Calculated properties

At the GGA-PBEsol level, tetragonal Zn<sub>6</sub>CuHf in P4/mmm shows a mean density of states in a window of roughly ±0.2 eV centred on E<sub>F</sub> of 0.278 states/eV per atom, a G<sub>Hill</sub> of 48.34 GPa, a Young's modulus (Voigt–Reuss–Hill average) of 127.1 GPa, an elastic constant C<sub>11</sub> of 198.2 GPa, an elastic constant C<sub>12</sub> of 52.47 GPa and an elastic constant C<sub>13</sub> of 94.95 GPa. At the r²SCAN level, tetragonal Mo<sub>2</sub>Ti in P4/nmm shows a V/N of 16.0 Å³ per atom.